DFT results

r²SCAN gives the (110) NaCl-type NpSe surface (8.0 Å thick film) a density of states within about 0.2 eV of the Fermi energy of 0.669 states/eV per atom, a near-E_F spin polarization of 56.46 % and a highest spin moment of any atom of 4.259 μ_B.
PBEsol gives B substituting for P in SrScP in P4/nmm (1 in 8) a substitution energy of 3.14 eV.
PBEsol+DMFT predicts that substitutional calcium on the manganese site (Ca_Mn) in MnSn2 in I4/mcm (x_Ca = 12.5%) has a largest local d moment surviving at long times in the paramagnet of 3.048 μ_B and a highest instantaneous on-site magnetic moment of the d electrons of 3.311 μ_B.
HSEsol gives a (001) film of NaSbS2 (about 11 Å thick) an E_vac − E_VBM of 4.95 eV.